| Formula | System | Functional | Remark | Result |
|---|---|---|---|---|
| Janus monolayer PbSnSe2 of SnS type with Sn–Se in the top sublayer and Pb–Se in the bottom sublayer | most stable candidate from a 2x2 search, polar-phase cell, SG P1 | r2SCAN+rVV10 | not checked against measurements; only roughly relaxed, and may have returned to the polar or another known form | energy difference ΔE relative to the polar phase 3.00 meV per 4-atom cell; magnitude of the vacuum-level difference across it 0.65 V; distance between the top and bottom atomic planes 2.85 Å |
| SnS-type SnGeSSe monolayer with an upper Ge–S sublayer and a lower Sn–Se sublayer | high-symmetry nonpolar form, relaxed lattice | DFT (LDA) | not checked against measurements | energy difference ΔE relative to the polar phase 111.03 meV per 4-atom cell |
| SnS-type SnSiSeTe monolayer with an upper Si–Se sublayer and a lower Sn–Te sublayer | undistorted form, cell fixed to the polar phase | DFT-r2SCAN | not checked against measurements; the gap closes away from the polar form, so it's sensitive to the k-mesh | energy difference ΔE relative to the polar phase 1052.34 meV per 4-atom cell |
| one-monolayer-thick SnS nanosheet adopting the SnS structure type | at +1% biaxial strain, in a form that is relaxed from a start with the two planes slid opposite ways, and the metals close together between the chalcogens, on the polar form's lattice | DFT (LDA) | not checked against measurements | energy difference ΔE relative to the polar phase 453.82 meV per 4-atom cell |